First-principles data

- Nb₃TiO₈ (space group Cmmm): PBEsol density of states N(E) averaged over approximately E_F ± 0.4 eV 0.532 states/eV per atom